DFT results

Q: What does PBEsol give for Ir substituting for Si in SrSiO3 (Pm-3m) (1 in 8) (remark: doubtful: differences from other cells or methods may come from unequal k-meshes, smearings or other settings)?
A: The largest spin moment on one atom is 0.419 μB.

Task: estimate the r²SCAN+SOC result for Sn-site Mg in La$_{3}$Sn$_{4}$Bi (I4/mcm) (1 in 16).
Answer: density of states within about 0.4 eV of the Fermi level 0.534 states/eV per atom

Task: estimate the MACE-MPA-0 (machine-learned potential) result for Ga-site Ge in In$_{3}$Ga$_{2}$As$_{3}$Sb$_{2}$ (F222) (1 in 6).
Answer: substitution energy 0.92 eV

Q: What does N12-SX give for AlGaP$_{2}$Te$_{4}$Se$_{4}$ (P1)?
A: The mean electron effective mass is 0.63 m_e.

Q: What does MACE-MPA-0 (machine-learned potential) give for the (110) surface plane of PtAg$_{5}$ (P4/mmm) (4.0 Å film)?
A: The surface energy is 0.97 J/m2.

Q: What does r2SCAN give for In$_{2}$Ga$_{2}$BAs$_{5}$ (Cm)?
A: The calculated band gap is 0.41 eV.

Task: estimate the r²SCAN+rVV10 result for a neutral Cr vacancy (next to 3 Cr, 5 Mo and 6 W) in WMoCr (P3m1) (36-atom cell, from the pure elements) (remark: doubtful: it includes the strain energy of another functional's geometry).
Answer: formation energy 2.93 eV

Q: What does PBEsol give for the (001) surface plane of Rh$_{4}$Ni (Immm) (6.6 Å film)?
A: The surface energy is 2.84 J/m2.